{"formula": "Ru(0001), with a full layer of H in fcc hollows", "case": "surface Ru atom (bonded to 3 H and 9 Ru, and to Si of the adsorbate; 0.2 Å above the adsorbate-free surface's top heavy atom) beside intact adsorbed SiH2, coverage 0.99 per nm²", "xc": "PBEsol ΔSCF on r2SCAN+rVV10 geometries", "remark": "its lab check passed, but had no case like this; a bond of the surface opens", "core-level Ru 3d5/2 binding energy (from the Fermi level, calibrated to one measured line) [eV]": 279.99, "core-level Ru 3d5/2 binding-energy shift (relative to the substrate's own line) [eV]": -0.01}